With DFT (r2SCAN), we obtain for orthorhombic lanthanum iridium aluminum silicide (La8Ir24Al15Si) in Cmm2 a volume per atom of 17.5 Å³/atom.
With a model fitted to full electron-phonon transport (PBEsol, on bands fitted to HSE06's, with spin-orbit coupling), we obtain for trigonal zinc hafnium nitride (ZnHfN2) in P3m1 (carriers: electrons) a highest direction-averaged electron power factor (PF), modelled by a fit to full matrix elements of 21 μW/(cm K²).
Calculations on CoRh18Zn10B8 in P4/mbm with DFT (r2SCAN) yield a site magnetic moment (max.) of 2.26 Bohr magnetons, a μ_0M_s of 0.00 T, a modulus of the electron spin polarization P(EF) of 0.00 % and an energy advantage of parallel spin alignment over the best alternative arrangement of -55 meV per magnetic atom.
With r2SCAN+rVV10, we obtain for orthorhombic Li-Ba-Bi compound Li4Ba3Bi4 in Immm a ΔHf of -0.95 eV/atom.
With r2SCAN+rVV10, averaged at 300 K, we obtain for trigonal B2 F2 O3 Sn1 in P31m a ⟨mh*⟩ of 1.74 m0.
With DFT (r2SCAN), we obtain for the (010) surface of Zn2SiO5 in Imm2 a surface energy γ of 1.00 J/m².
With the study of a defect (r2SCAN, against HSE06's band edges), we obtain for Ni_Hf in orthorhombic hafnium carbodiimide in Pbcn a ΔEf of the defect at midgap under optimal growth conditions for its formation of 2.77 eV.
Experiment gives TeO2 (P41212) an optical gap of 3.5 eV. Calculations on orthorhombic tellurium dioxide in P212121 with HSEsol yield a computed Eg of 4.21 eV.
Calculations on tetragonal Y-Zn-Bi compound Y5Zn2Bi in I4/mcm with r2SCAN+rVV10 yield a contribution of {001} to the surface area of the equilibrium crystal shape (ECS) of 11.3 %.
With DFT (r2SCAN), we obtain for tetragonal lutetium nickel arsenide (LuNi4As2) in P42/mnm a volume per atom of 13.5 Å³/atom.
With DFT (r2SCAN), we obtain for tetragonal zirconium molybdenum silicide (Zr2MoSi2) in P4/mbm a crystal density of 6.49 g/cm3, an energy relative to competing phases of 8 meV per atom, an atomization energy per atom of 6.11 eV/atom and a N(EF) of 0.31 per eV per atom.
Calculations on Zr2ZnAs in P21/m with DFT (r2SCAN) yield a shear modulus G of 77 GPa and an elastic modulus (E) of 192 GPa.
Calculations on monoclinic strontium scandium fluoride (SrScF5) in C2/c with DFT (r2SCAN) yield a volume per atom of 12.2 Å³/atom.
With DFT (r2SCAN), we obtain for triclinic nickel gallium aluminum oxide (NiGa14AlO24) in P1 an incompressibility of 182 GPa.
Calculations on monoclinic gallium aluminum antimonide (GaAl2Sb3) in Cc with r2SCAN+rVV10 yield a crystal density of 4.68 g/cm3, an energy relative to competing phases of 3 meV per atom and an atomization energy per atom of 3.38 eV/atom.
Calculations on cubic ordered Sr0.75Ca0.25O in Pm-3m with PBE0 yield a volume per atom of 16.4 Å³/atom.
With DFT (r2SCAN), we obtain for monoclinic indium iridium oxide (InIr2O6) in P21/m a volume per atom of 11.5 Å³/atom.
With DFT (r2SCAN), we obtain for a (001)-oriented surface of tetragonal hafnium cobalt arsenide (HfCoAs) in P4/nmm (slab: large) a hydrogen adsorption energy calculated with the r²SCAN functional of -0.33 eV, a r²SCAN adsorption energy of OH of -1.948 eV and a r2SCAN adsorption energy of H relative to that of OH of 1.62 eV.
With r2SCAN+rVV10, we obtain for Bi3O2S3 in Cmce a crystal density of 7.72 g/cm3, an energy relative to competing phases of 47 meV per atom, an atomization energy per atom of 3.64 eV/atom and a N(EF) of 0.07 per eV per atom.
With DFT (r2SCAN), we obtain for monoclinic As1 P3 Si2 Zn2 in C2 a static dielectric constant for point-charge screening of 11.6.
Calculations on a (0001)-oriented surface of hexagonal rhodium boride (Rh7B3) in P63mc with DFT (r2SCAN) yield a r²SCAN adsorption energy of CO of -2.393 eV.
With DFT (r2SCAN), we obtain for CaYF5 in C2/c a volume per atom of 12.6 Å³/atom.
With DFT (r2SCAN), we obtain for Ti47WIn16 in Cm a crystal density of 6.07 g/cm3, an energy relative to competing phases of 14 meV per atom, an atomization energy per atom of 4.35 eV/atom and a N(EF) of 0.68 per eV per atom.
Calculations on orthorhombic As4 Tb5 Te1 in Immm with DFT (r2SCAN) (remark: 4f levels left out) yield a computed Eg of 0.00 eV.